We ran DFT-LDA on ordered Al0.6Ga0.4P (I-4m2, no. 119) and found that its energy of formation is -0.6 eV per atom. We ran PBE+D3(BJ) on a nanosheet of ordered In0.5Ga0.5Se (R3m, no. 160) (1-layer) (remark: doubtful) and found that its electron affinity is 4.4 eV. When Ta2GaC MAX phase (P63/mmc) is calculated with DFT (PBEsol), the volume is 14 Å³ per atom. When K3BiO3 (P213) is calculated with DFT (PBEsol), the bulk modulus is 20 GPa. When a substitutional Li impurity at the Ag site (Li_Ag) in L11 PtAg (with 25% lithium) is calculated with LAK, the density of states within about 0.4 eV of the Fermi level is 0.369 states/eV per atom. We ran DFT (PBE) on a thin (0001)-oriented layer of Fe (roughly 10 Å in thickness, outermost Fe sites occupied by Co) (remark: doubtful) and found that its density of states within about 0.2 eV of the Fermi level is 1.019 states/eV per atom, its spin polarisation near the Fermi level is -4.44 % and its largest spin moment on one atom is 1.594 μB. When a thin (001)-oriented layer of Cu (roughly 11 Å in thickness, outermost Cu sites occupied by Co) is calculated with WC, the density of states within about 0.2 eV of the Fermi level is 0.928 states/eV per atom, the spin polarisation near the Fermi level is -64.43 % and the largest spin moment on one atom is 1.899 μB. When the (11-20) surface of Al2CO (P-6m2, no. 187) (d_slab = 6.9 Å) is calculated with r²SCAN+rVV10, the electron affinity is 2.8 eV. When the (11-20) surface of Cd2AsBr (P3m1, no. 156) (d_slab = 9.0 Å) is calculated with PBE+D3 (remark: doubtful: it includes the strain energy of another functional's geometry), the surface energy is 0.2 J/m². We ran HSE06@PBE on a nanosheet of ordered WS1.5Se0.5 (Pm, no. 6) (layer count 2) (remark: doubtful) and found that its electron affinity is 3.5 eV. We ran r²SCAN+rVV10 on Co3NiSi2 (P21/m) (remark: doubtful: it includes the strain energy of another functional's geometry) and found that its energy of formation is -0.4 eV per atom. When the (010) surface of PdNiTe4 (C2/m, no. 12) (d_slab = 4.0 Å) is calculated with DFT (PBE), the surface energy is 0.4 J/m². We ran r2SCAN meta-GGA on a substitutional Fe impurity at the Co site (Fe_Co) in HfCo2 (Fd-3m, no. 227) (substitution level 1/16) and found that its density of states within about 0.4 eV of the Fermi level is 0.752 states/eV per atom. We ran r2SCAN meta-GGA on a nanosheet of CrSiTe3 and found that its electron affinity is 4.5 eV. When a neutral missing Si atom (v_Si) in ordered Ge0.5Si0.5O2 (P2_1, no. 4) (24-atom simulation cell, with respect to the elemental phases) is calculated with DFT-LDA (remark: doubtful: it includes the strain energy of another functional's geometry), the defect formation energy is 15.8 eV. We ran DFT (PBE) on the (11-20) surface of Cs4PBr (R-3m, no. 166) (d_slab = 9.4 Å) and found that its ionization potential is 1.9 eV. We ran DFT (PBE) on a substitutional Se impurity at the P site (Se_P) (site 2 of 2) in ordered AlP0.75As0.25 (P-4m2, no. 115) (+1.5% (001) epitaxial strain, dopant fraction 1/12) and found that its lattice constant a is 3.993 Å, its lattice constant c is 10.95 Å, its mean distance from the doped site to its 4 nearest neighbours is 2.563 Å and its change in volume per atom is -0.202 %. When ordered Hf0.25Zr0.75Si0.75Ge0.25 (Pm, no. 6) is calculated with PET-OMAD-S (machine-learned potential), the volume is 17 Å³ per atom. When MgZnScAl3O8 (R3m, no. 160) is calculated with SevenNet-l3i5 (machine-learned potential), the shear modulus (Hill average) is 85.53 GPa, the Young's modulus (Hill average) is 220.4 GPa, the highest zone-centre vibration of the computed cell is 694.2 cm⁻¹, the energy of mixing from MgZnAl4O8 and MgZnSc4O8 in the F-43m structure is 37.41 meV/atom, the Poisson's ratio (Hill average) is 0.289 and the longitudinal speed of sound in a polycrystal is 8.561 km/s. We ran PW91 on a neutral missing Al atom (v_Al) in zinc-blende AlSb (supercell size: 32 atoms) and found that its computed widest gap near the Fermi level is 0.975 eV and its computed gap between filled and empty levels is 0.000 eV. As measured, undoped AlSb (F-43m) has a band gap of 1.6 eV (300 K). We ran DFT (PBEsol) on a neutral N vacancy in LiH2N (C2) (32-atom cell) and found that its computed widest gap near the Fermi level is 2.670 eV and its computed gap between filled and empty levels is 0.476 eV. When the (11-20) surface of wurtzite GaP (P6_3mc, no. 186) (d_slab = 15.3 Å) is calculated with DFT (PBEsol), the mean distance to the nearest neighbour is 2.333 Å, the distance between the film's outermost nuclei is 13.77 Å and the shortest distance between two atoms is 2.292 Å. We ran HSE06 hybrid DFT on a nanosheet of PbGePBr (Pmn2_1, no. 31) (1-layer) and found that its computed smallest direct gap is 1.519 eV. When GeSb2Se4 (R3m, no. 160) is calculated with LAK, the computed band gap is 0.4 eV.